Calculations on interstitial Zn in TeS2 (R-3m) with the study of a defect (r2SCAN+rVV10, against HSE06's band edges) yield a formation energy of the defect with the Fermi level at mid-gap, under growth conditions that favour it of -0.07 eV and an energy to form the interstitial from its elemental reservoir at a mid-gap Fermi level of -2.02 eV.

With the study of a defect (r2SCAN, against HSE06's band edges, with one trapped carrier's self-interaction removed), we obtain for a Ga-on-Ti substitution (Ga_Ti) in tetragonal perovskite BaTiO₃ a formation energy of the defect with the Fermi level at mid-gap, under growth conditions that favour it of 0.12 eV and a defect formation energy at mid-gap on the lowest-energy site under the most favorable growth conditions of 0.12 eV.

With the study of a defect (r2SCAN, against HSE06's band edges), we obtain for a Sb-on-Ti substitution (Sb_Ti) in Pb₃ZrTi₂O₉ (Pmm2) a formation energy of the defect with the Fermi level at mid-gap, under growth conditions that favour it of 0.21 eV.

Calculations on a H interstitial (Hᵢ) in As₄S₃ (Pnma) with the study of a defect (r2SCAN+rVV10, against HSE06's band edges) yield a formation energy of the defect with the Fermi level at mid-gap, under growth conditions that favour it of 1.71 eV.